Ta4VN5 (space group P-6m2) was studied in r2SCAN, where its elastic shear modulus equals 254 GPa and its Young's modulus of elasticity equals 615 GPa.
Within r2SCAN, YbNiSi2 (space group Cmcm) is found to have an elastic shear modulus of 34.7 GPa and a Young's modulus of elasticity of 93 GPa.
MoMnOsGa (space group I-4m2) was studied in r2SCAN, where its elastic shear modulus equals 44 GPa and its Young's modulus of elasticity equals 123 GPa.
Within r²SCAN+rVV10, CdAs (space group P42/mnm) is found to have an elastic shear modulus of 21 GPa and a Young's modulus of elasticity of 56 GPa.
Within r²SCAN+rVV10, BaGa2Ge2O8 (space group C2/c) is found to have an elastic shear modulus of 26 GPa and a Young's modulus of elasticity of 69 GPa.
Within r2SCAN, YIr2B2 (space group Fddd) (no spin) is found to have an elastic shear modulus of 53 GPa and a Young's modulus of elasticity of 146 GPa.
Within PBE, LuHfS2 (space group P63/mmc) is found to have an elastic shear modulus of 83.4 GPa and a Young's modulus of elasticity of 203 GPa.
BaRu2P2 (space group I4/mmm) was studied in PBE, where its elastic shear modulus equals 48.9 GPa and its Young's modulus of elasticity equals 124 GPa.